revPBE+D3(BJ) predicts that the (100) surface plane of Si3C2Ge (space group No. 119) (6.5 Å thick layer) (remark: doubtful: it includes the strain energy of another functional's geometry) has a surface energy of 1.74 J m⁻².

PBE+rVV10L gives CoSnO3 (space group No. 148) a net magnetization of 0.60 μ_B/atom.

Experimentally, undoped SrBi2O6 (P-31m) has an optical gap of 1.93 eV (diffuse reflectance). PBE0@PBE gives N substituting for O in SrBi2O6 (space group P-31m) (1 in 18) a theoretical largest Eg near the Fermi energy of 2.943 eV, a theoretical E_gap (HOMO-LUMO) of 2.943 eV, a net spin magnetisation per cell of 1 Bohr magnetons and a largest local magnetic moment (spin contribution) of 0.330 Bohr magnetons.

DFT-PBE gives TaNbC (space group No. 8) a DOS within ~0.4 eV of EF of 0.435 states/eV per atom.

DFT-r2SCAN gives the (110) surface plane of CoNiGeSi (space group No. 25) (4.4 Å thick layer) (remark: doubtful: the cells may differ in a second way, such as a distortion that only some of them made, so their differences needn't come from the stated change) a work function φ of 4.89 eV.

DFT-PBEsol predicts that the (010) surface plane of PtCuSn2 (space group No. 58) (14.1 Å thick layer) has a work function φ of 4.43 eV.

DFT-PBE gives the (001) surface of ZnSnO3 (space group C2/m) (7.7 Å film) a mean nearest-neighbour distance of 1.977 Å, a z_max − z_min of the slab's atomic positions of 6.857 Å and a shortest interatomic distance of 1.897 Å.

DFT-PBEsol gives the (100) surface plane of orthorhombic SrSnO3 (space group No. 62) (5.8 Å thick layer) a conduction band minimum below the vacuum level of 3.18 eV.

Experimentally, SiO2 (amorphous) has an ionisation energy of 9.4 eV. DFT-r2SCAN predicts that the (001) surface plane of stishovite (SiO2) (space group No. 136) (5.4 Å thick layer) has a VBM depth below vacuum of 8.32 eV.

DFT-PBEsol predicts that a two-dimensional structure of Al6Te2SSe3 (remark: doubtful) has a conduction band minimum below the vacuum level of 3.78 eV.

WC gives the (010) surface plane of TaWMo (space group No. 38) (6.8 Å thick layer) (remark: doubtful: it includes the strain energy of another functional's geometry) a surface energy of 3.45 J m⁻².

DFT-PBEsol gives Hf2TiSnO8 (space group No. 8) (remark: doubtful) a me* of 1.31 m₀.